DFT results

LaAlO3(10-14) (R-3c)/SnTe(110) (Fm-3m) by r²SCAN+rVV10 → interface separation energy 0.610 J/m², shortest film–substrate distance 2.18 angstrom, dipole potential step across the interface -0.569 eV
Pm-3m LaMg(111) on Fm-3m HfO2(111) by r²SCAN+rVV10 (remark: this method failed a lab check: work of separation) → interface separation energy 1.28 J/m²
P4/nmm TaMoN(001) on Pnma Nb2C(201) by r²SCAN+rVV10 → interface separation energy 3.32 J/m², shortest film–substrate distance 2.12 angstrom, work function difference (TaMoN minus Nb2C) -1.33 eV
Im-3m Li(100) on I4/mcm Nb5Si3(100) by r²SCAN+rVV10 → interface separation energy 2.21 J/m², shortest film–substrate distance 2.64 angstrom, work function difference (Li minus Nb5Si3) -1.40 eV
Be(0001) (P63/mmc)/LiPb(11-20) (R-3m) by r²SCAN+rVV10 → interface separation energy 1.44 J/m², shortest film–substrate distance 2.38 angstrom, work function difference (Be minus LiPb) 1.60 eV
Fm-3m ScS(100) on Fm-3m NdSe(100) by r²SCAN+rVV10 → interface separation energy 0.733 J/m², shortest film–substrate distance 2.94 angstrom, work function difference (ScS minus NdSe) 0.0525 eV
bilayer LaI3 by r²SCAN+rVV10 → separation work 0.221 J/m², shear stiffness 12.1 GPa/nm, vertical gap between the layers' outermost atomic centres 2.20 angstrom
K2Se(110) (Fm-3m)/BaTe3(001) (P-421m), fit 2 by r²SCAN+rVV10 → interface separation energy 0.408 J/m², shortest film–substrate distance 2.62 angstrom, dipole potential step across the interface -1.97 eV
Sn(110) (I41/amd)/Pt5Se4(10-2) (P21/c), fit 2 by r²SCAN+rVV10 → interface separation energy 1.46 J/m², shortest film–substrate distance 2.62 angstrom, work function difference (Sn minus Pt5Se4) -0.742 eV
R-3m RbHoS2(0001) on F-43m GaAs(111)B by r²SCAN+rVV10 → interface separation energy 0.611 J/m², shortest film–substrate distance 2.23 angstrom, dipole potential step across the interface -4.89 eV
MoS2(0001) (P63/mmc)/ZrSe2(0001) (P-3m1) by r²SCAN+rVV10 → interface separation energy 0.279 J/m², shortest film–substrate distance 3.35 angstrom, dipole potential step across the interface -0.0258 eV
Cmcm TiSi2(010) on Pm-3n Nb3Te(100), fit 3 by r²SCAN+rVV10 → interface separation energy 3.22 J/m², shortest film–substrate distance 2.40 angstrom, work function difference (TiSi2 minus Nb3Te) 0.453 eV
TbMg(100) (Pm-3m)/BeS(100) (F-43m), fit 2 by r²SCAN+rVV10 (remark: this method failed a lab check: work of separation) → interface separation energy 2.15 J/m²
I4/mmm In(101) on P63/mmc Zr(0001) by r²SCAN+rVV10 → interface separation energy 2.97 J/m², shortest film–substrate distance 3.11 angstrom, work function difference (In minus Zr) -0.429 eV
Pm-3m TbHg(100) on Pnma SrCaGe(100) by r²SCAN+rVV10 (remark: this method failed a lab check: work of separation) → interface separation energy 1.12 J/m²
Ta3AlC2(0001) (P63/mmc)/Ag3Sn(100) (Pmmn) by r²SCAN+rVV10 → interface separation energy 3.59 J/m², shortest film–substrate distance 2.96 angstrom, work function difference (Ta3AlC2 minus Ag3Sn) 0.458 eV